First-principles data

NaCd2ScCl8 (P2/m) | r2SCAN+rVV10 | calculated band gap E_g: 3.76 eV
Sr₂BiGaO₆ (I4/m, tetragonal) | HSE | calculated band gap E_g: 1.76 eV